DFT results

[r²SCAN+rVV10] Tl2H2Se (space group C2/m): mean atoms-in-molecules (AIM) basin volume for Tl = 38.7 Å3, mean atoms-in-molecules (AIM) basin volume for H = 10.5 Å3, mean atoms-in-molecules (AIM) basin volume for Se = 31.4 Å3
[r²SCAN] AlNi2La5 (space group I4/mcm): mean atoms-in-molecules (AIM) basin volume for La = 27.3 Å3, mean atoms-in-molecules (AIM) basin volume for Ni = 23.9 Å3, mean atoms-in-molecules (AIM) basin volume for Al = 35.5 Å3
[r²SCAN] Rh19Y5P12 (space group P-62m): mean atoms-in-molecules (AIM) basin volume for Y = 13.9 Å3, mean atoms-in-molecules (AIM) basin volume for Rh = 15.7 Å3, mean atoms-in-molecules (AIM) basin volume for P = 14.1 Å3
[r²SCAN] Cu2YS3 (space group C2/m): mean atoms-in-molecules (AIM) basin volume for Y = 14.7 Å3, mean atoms-in-molecules (AIM) basin volume for Cu = 12.6 Å3, mean atoms-in-molecules (AIM) basin volume for S = 24.7 Å3